Computed values

- SiH2(NEt2)2 adsorbed on bare hexagonal La2O3(0001), coverage 0.62 per nm², intact: RPBE-D3//r²SCAN+rVV10 (remark: not checked against measurements) adsorption energy (negative if bound) -1.51 eV
- Co(CO)$_{3}$(NO) on Co/Si-terminated CoSi(100) in the presence of preadsorbed silicon (13.7 × 10¹⁴ atoms/cm²), lateral cell area: 1.17 nm²: RPBE//rev-vdW-DF2 (remark: the same calculation in rev-vdW-DF2 missed its lab check on clean surfaces; an adsorbed state may be short-lived) adsorption energy E$_{ads}$ (negative = bound) -0.24 eV